Simulation summary

| Crystal | Case | Theory | Result |
|---|---|---|---|
| W in place of one Nb atom in the top plane of the Nb(110) surface | - | rev-vdW-DF2 | vertical position of W above the clean surface's outermost atoms -0.14 angstrom; displacement Δr of W from its nominal lattice site 0.14 angstrom; shortest W–Nb distance 2.67 angstrom; W Bader charge -0.73 e; maximum host-atom displacement Δr_max 0.06 angstrom |
| substitutional W impurity at a lattice site 1.2 Å beneath the (110) surface of Rh | - | rev-vdW-DF2 | vertical position of W above the clean surface's outermost atoms -1.15 angstrom; displacement Δr of W from its nominal lattice site 0.05 angstrom; shortest W–Rh distance 2.58 angstrom; W Bader charge 1.07 e; maximum host-atom displacement Δr_max 0.06 angstrom |
| substitutional W at a top-layer Si site of the Si-terminated ZrSi2(021) surface | axes c < a < b | rev-vdW-DF2 | vertical position of W above the clean surface's outermost atoms 0.13 angstrom; displacement Δr of W from its nominal lattice site 0.14 angstrom; shortest W–Si distance 2.44 angstrom; shortest W–Zr distance 2.81 angstrom; W Bader charge -0.66 e; maximum host-atom displacement Δr_max 0.07 angstrom |
| W in place of one Ir atom 4.6 Å below the stepped Ir(211) surface | - | rev-vdW-DF2 | vertical position of W above the clean surface's outermost atoms -4.58 angstrom; displacement Δr of W from its nominal lattice site 0.02 angstrom; shortest W–Ir distance 2.70 angstrom; W Bader charge 1.18 e; maximum host-atom displacement Δr_max 0.04 angstrom |